DFT results

PET-MAD-S 1.6 (machine-learned potential) run on Au2GeSb in R-3m, neutral missing Au atom (v_Au), 28-atom cell, from the pure elements finished: E_form = -0.01 eV
DFT-PBEsol run on La2BiTe(11-20) in R-3m, 4.6 Å film finished: N(E) within ~0.2 eV of E_F = 0.777 states/eV per atom
DFT-r2SCAN run on Ni6BSn2 in Fm-3m finished: a = 7.550 Å, calculated density = 9.267 g/cm³, average nearest-neighbor distance ⟨d_NN⟩ = 2.102 Å, shortest interatomic distance d_min = 1.940 Å
DFT-r2SCAN run on Mg2OS in Pmmn, neutral interstitial Mg (Mg_i), 32-atom cell (remark: doubtful: the moment doesn't fit the electron count, so bands are partly filled on this k-mesh) finished: net magnetic moment of the simulation cell (spin only) = 0.741 Bohr magnetons, largest single-site spin moment (m_max) = 0.165 Bohr magnetons
DFT-r2SCAN run on Mg2Rh3In in Cmmm, neutral Mg-on-Rh antisite defect (Mg_Rh) (next to 2 In and 6 Mg), 54-atom cell, from the pure elements (remark: doubtful) finished: E_form = 0.24 eV
DFT-r2SCAN run on TiMn2Sb in Fm-3m, neutral Mn vacancy, 32-atom cell (remark: doubtful) finished: mean outward relaxation of the nearest neighbours around the defect = -0.053 Å, maximum host-atom displacement Δr_max = 0.090 Å
DFT-HSE06 run on Sr2YTaO6 in P21/c, (010) surface, 11.7 Å film finished: specific surface energy = 1.19 J m-2
PET-OMat-S (machine-learned potential) run on RuIr4Co3 in P4/mmm finished: wavenumber of the lowest-lying optical phonon at the Brillouin zone centre (negative if imaginary) = 67.48 cm^-1
DFT-r2SCAN run on WMoRuIr in Pmmm, Pd substituting for Ru, 1 in 8 finished: N(E) within ~0.4 eV of E_F = 0.681 states/eV per atom
MS1 run on barium tetrafluoridobromate(III) in I-4, S on the F site (S_F) (site 2 of 4), 1 in 32 finished: net magnetic moment of the simulation cell (spin only) = 1.002 Bohr magnetons, largest single-site spin moment (m_max) = 0.472 Bohr magnetons
optB88-vdW run on Y2Pt4Ge3Si in P-4m2 finished: N(E) within ~0.4 eV of E_F = 0.479 states/eV per atom
r2SCAN+rVV10+SOC run on Sc6RuP2 in P-62m, (10-10) surface, 6.2 Å film finished: N(E) within ~0.2 eV of E_F = 1.105 states/eV per atom
DFT-r2SCAN run on Co5CuGa4 in P4/mmm, (110) surface, 6.0 Å film (remark: doubtful) finished: magnetic moment = 0.49 Bohr magnetons per atom
PBEsol+DMFT run on chromium aluminium carbide in R-3m finished: largest persistent d-electron local moment in the paramagnet = 0.556 Bohr magnetons, largest instantaneous d-shell magnetic moment = 1.983 Bohr magnetons, mass enhancement factor = 1.482
DFT (LDA) run on Pb5SnS5Se in P3m1, Cl substituting for Se, 1 in 4 (remark: doubtful) finished: substitutional energy = -0.59 eV
DFT-HSE06 run on MgAc2O4(1 0 0) in I4/mmm, 9.8 Å film finished: calculated direct gap E_g,dir = 3.103 eV
DFT-HSE06 run on HfFeNiSi2(1 0 0) in I-4m2, 5.5 Å film (remark: doubtful) finished: WF = 4.56 eV
DFT-PBEsol run on K2NaSbO4 in I-4, (100) surface, 15.3 Å film finished: IP = 6.05 eV
DFT-HSE06 run on iron disilicide in P4/mmm, Mn on the Si site (Mn_Si), 1 in 16 finished: substitutional energy = 0.33 eV
WC run on ZrSc2Pt3Zn3 in Amm2 finished: N(E) within ~0.4 eV of E_F = 0.696 states/eV per atom
DFT-r2SCAN run on RbK3Na2As2 in P3m1 finished: a = 5.348 Å, lattice parameter c = 10.73 Å
PBEsol+DMFT run on TiFeSi in Pnma, (010) surface, 5.8 Å film finished: largest persistent d-electron local moment in the paramagnet = 0.691 Bohr magnetons, largest instantaneous d-shell magnetic moment = 1.867 Bohr magnetons, mass enhancement factor = 1.556
DFT-r2SCAN run on SnGe2 in Pmm2, neutral missing Ge atom (v_Ge) (site 8 of 8), 24-atom cell finished: N(E) within ~0.4 eV of E_F = 0.228 states/eV per atom
DFT-PBEsol run on Nb3Rh in Fm-3m finished: N(E) within ~0.4 eV of E_F = 0.740 states/eV per atom